Task: estimate the DFT (r2SCAN) result for half-Heusler MgPtSb (+1% (110) biaxial strain).
Answer: lowest optical phonon at the zone centre (negative if imaginary) 128.7 cm⁻¹

Q: What does HISS give for orthorhombic Cr<sub>4</sub>N (space group Cmmm, no. 65) (remark: doubtful: it relaxed to a cell whose proportions differ from the given one's by over 8%)?
A: The lowest optical phonon at the zone centre (negative if imaginary) is -113.0 cm⁻¹.

Q: What does DFT (PBEsol) give for trigonal Al<sub>3</sub>CuY<sub>2</sub> (space group P3m1, no. 156)?
A: The lowest optical phonon at the zone centre (negative if imaginary) is 89.34 cm⁻¹, the resistivity from phonons at 300 K (in the basal plane) is 30.54 μΩ cm, the resistivity from phonons at 300 K (along c) is 112.1 μΩ cm, the electron-phonon coupling constant λ is 0.305 and the electrons' mean free path at 300 K is 7.400 nm.

Task: estimate the DFT (r2SCAN) result for tetragonal Fe<sub>2</sub>MoNSc (space group P4/mmm, no. 123) (remark: not the ground state).
Answer: lowest optical phonon at the zone centre (negative if imaginary) 158.2 cm⁻¹

Q: What does PET-OMat-S (machine-learned potential) give for tetragonal B<sub>2</sub>GaN<sub>2</sub>P (space group I-4m2, no. 119) (under biaxial strain of +2.4% in the (001) plane, other dimensions fixed)?
A: The lowest optical phonon at the zone centre (negative if imaginary) is 191.3 cm⁻¹.

Q: What does DFT (PBEsol) give for Li2Hg2PSb (space group R3m) (on the lattice of Li2Cd2PSb)?
A: The lowest optical phonon at the zone centre (negative if imaginary) is 27.41 cm⁻¹.

Task: estimate the PET-OMat-S+D3(BJ) (machine-learned potential) result for Cs2MoOF5 (space group I4mm) (-3.6% biaxial strain in the (001) plane, other dimensions held).
Answer: lowest optical phonon at the zone centre (negative if imaginary) 63.80 cm⁻¹

Task: estimate the DFT (r2SCAN) result for trigonal Cd<sub>3</sub>S<sub>2</sub>Te<sub>2</sub>Zn (space group P3m1, no. 156) (pressure: 4.5 GPa).
Answer: lowest optical phonon at the zone centre (negative if imaginary) 15.68 cm⁻¹